Computed values

[r2SCAN+rVV10 shifted to the HSE06 gap] CsK2GaBr4 (#63): na(589 nm) = 1.86, index of refraction for b-polarized light (589 nm) = 1.84, refractive index for 589 nm light polarised parallel to the c-axis = 1.81
[DFT-r2SCAN] Ca2LaGeN (#123): density of states at the Fermi energy = 0.022 per eV per atom
[DFT-r2SCAN] LiNpF5 (C2/c): Np spin moment magnitude (with SOC) = 2.42 μ_B
[DFT-r2SCAN] BaAuZnGa2 (#119): electronic density of states N(EF) with SO coupling = 0.54 per eV per atom